Compound  Space group  System  Theory  Remark  Result
Ga₃PAsSb  C222₁  -  DFT-r2SCAN  -  volume 23.7 Å³ per atom
ZrPtS₃Te  P3m1  under biaxial strain of +1% in the (0001) plane  rVV10  -  lowest optical phonon at the zone centre (negative if imaginary) 28.65 cm⁻¹
LiIrTe₂  P-3m1  -  DFT-r2SCAN  -  theoretical band gap 0.34 eV
Ga5PAsSb3  R3m  -1.6% biaxial strain in the (10-10) plane  PET-OMAD-S (machine-learned potential)  without LO-TO splitting  top optical phonon 350 cm⁻¹
TaNbSb2  Pmm2  -  DFT-r2SCAN  -  energy of formation -0.11 eV per atom
Au₃AgNi₂  P4/mmm  -  MACE-MPA-0 (machine-learned potential)  -  shear modulus (Hill average) 38.47 GPa; Young's modulus (Hill average) 105.2 GPa; elastic constant C11 179.7 GPa; elastic constant C12 99.50 GPa; elastic constant C13 120.9 GPa; elastic constant C33 147.1 GPa
Co₅Si  P2/m  -  DFT-r2SCAN  -  lattice constant a 3.565 Å; lattice constant b 3.572 Å; lattice constant c 5.418 Å; density 8.226 g/cm³; mean distance to the nearest neighbour 2.456 Å; mean distance from Si to its 12 nearest neighbours 2.492 Å
AgHgBi₂As₂  Pm  -  DFT-r2SCAN  -  theoretical band gap 0.00 eV
CdInPSe  R3m  -  DFT-HSE06  -  mean electron mass 0.09 electron masses
Al6PAs4Sb  P3m1  -  DFT-PBEsol  -  lowest optical phonon at the zone centre (negative if imaginary) 37.99 cm⁻¹
strontium pyroniobate  C2/m  -  DFT-PBEsol  -  bulk modulus 83 GPa
Ti₄CN₂  I4/mmm  -  PET-OMat-S (machine-learned potential)  without LO-TO splitting  top optical phonon 731 cm⁻¹
Sc₂CuPd  Fm-3m  in the Sc₂PtPd lattice  DFT-PBEsol  -  resistivity at 300 K 18.1 μΩ cm
SnPbGe₂Te₆  P312  under biaxial strain of -0.5% in the (0001) plane  HSE12s+SOC  -  theoretical band gap 0.00 eV
TaIrRhZn  I-4m2  -  DFT-HSE06  -  theoretical band gap 0.00 eV
B2 NiMn  Pm-3m  uniaxial [110] strain of +0.8%  MEAM (force field)  without LO-TO splitting  top optical phonon 325 cm⁻¹
BeZnSn₂N₄  I-4  in the BeZnGe₂N₄ lattice  M06-SX  -  theoretical smallest direct gap 2.726 eV
CaO₄Br₂  Ccce  -  PBEsol+D3(BJ)  doubtful: it relaxed to a cell whose proportions differ from the given one's by over 8%  hole mass (harmonic mean over directions) 1.941 m_e; shear modulus (Hill average) 27.48 GPa; Young's modulus (Hill average) 68.68 GPa; Poisson's ratio (Hill average) 0.250
BaSrAgBi  F-43m  -  PET-OMAD-S (machine-learned potential)  -  bulk modulus 32 GPa
InGa₂P₃  Cmc2₁  under biaxial strain of +1.2% in the (100) plane  DFT-PBEsol  doubtful  static permittivity 13.2
TaPd₂Al  P4/mmm  -  DFT-r2SCAN  -  volume 15.1 Å³ per atom
Sr₂IrRhIn₄  Amm2  -  DFT-r2SCAN  -  density of states within about 0.2 eV of the Fermi level 0.501 states/eV per atom
Lu3Y2GaN6  P-6m2  -  DFT-PBEsol  doubtful  static permittivity 55.6
Na₃VS₂Se₂  Cmm2  -  DFT-r2SCAN  -  mean electronic relative permittivity 2.434; long-wavelength refractive index (mean over directions) 1.560